r2SCAN+rVV10 predicts that K2NaLiZn2O4 (Cm) has a formation energy from the elements of -1.59 eV per atom. rVV10 predicts that SrGe2I6 (C2/m) has an electron effective mass m* of 0.45 m0. DFT-HSE06 predicts that FeSi2 (iron disilicide) (Fm-3m) (ε_biax = +2.4% in the (001) plane) has a N(E) within ~0.2 eV of EF of 0.627 states/eV per atom, a ⟨vF⟩ of 5.610 10⁵ m/s, a ΔE vs. the undeformed cell of 7.068 meV per atom and a mean in-plane stress σ∥ (positive = tensile) of 3.681 GPa. DFT-PBEsol predicts that TiCu2Ga (P4/mmm) has a N(E) within ~0.2 eV of EF of 0.978 states/eV per atom, a ⟨vF⟩ of 3.204 10⁵ m/s, a VRH shear modulus G of 48.12 GPa, a Young's modulus (Voigt–Reuss–Hill average) of 129.6 GPa, a directionally averaged bare plasma frequency of 5.043 eV and a bare in-plane plasma frequency ωp,ab of 4.412 eV. DFT-HSE06 gives SrZnPd4 (Cmmm) a theoretical bandgap of 0.00 eV. WC gives KRhO2 (P63/mmc) a formation energy from the elements of -1.13 eV per atom. DFT-r2SCAN gives Li2PbSe2 (P-3m1) a theoretical bandgap of 1.99 eV. DFT (LDA) gives B2AsP (Cm) a theoretical bandgap of 0.92 eV.